DFT results

Ga5InMg6 [C2/m], (010) face, 12.9 Å thin film
functional: LDA
remark: doubtful: it includes the strain energy of another functional's geometry
surface energy: 0.89 J/m²

BiCa2MgSb [Cmc2_1], (010) face, 8.7 Å thin film
functional: PET-OMat-S+D3(BJ) (machine-learned potential)
surface energy: 0.72 J/m²

PdScY [Pnma], (001) face, 4.2 Å thin film
functional: MACE-MPA-0 (machine-learned potential)
surface energy: 0.90 J/m²

Rh2InSn [I4/mmm], (100) surface, 6.5 Å film
functional: PBEsol
surface energy: 1.14 J/m²

RuIr4 [I4/m], (110) surface, 17.1 Å film
functional: r2SCAN
surface energy: 3.45 J/m²

Ca4YSe5 [I4/m], (110) surface, 13.0 Å film
functional: SevenNet-0 (machine-learned potential)
surface energy: 0.41 J/m²

N6TiY5 [C2/m], (010) face, 5.0 Å thin film
functional: HSE06
remark: doubtful: it includes the strain energy of another functional's geometry
surface energy: 2.39 J/m²

C4NbTa2Ti [P4mm], (110) face, 6.6 Å thin film
functional: BEEF-vdW
remark: doubtful: it includes the strain energy of another functional's geometry
surface energy: 1.61 J/m²

AsKLi2 [R-3m], (11-20) face, 11.0 Å thin film
functional: rev-vdW-DF2
remark: doubtful: it includes the strain energy of another functional's geometry
surface energy: 0.72 J/m²

AlGaZn2Zr2 [P-6m2], (11-20) face, 8.5 Å thin film
functional: r2SCAN-L
remark: doubtful: it includes the strain energy of another functional's geometry
surface energy: 1.61 J/m²

SnTi2 [I4/mmm], (001) face, 13.5 Å thin film
functional: r2SCAN+SOC
surface energy: 2.76 J/m²

Co2Si2Y [I4/mmm], (100) face, 7.7 Å thin film
functional: PET-OMat-S (machine-learned potential)
surface energy: 2.02 J/m²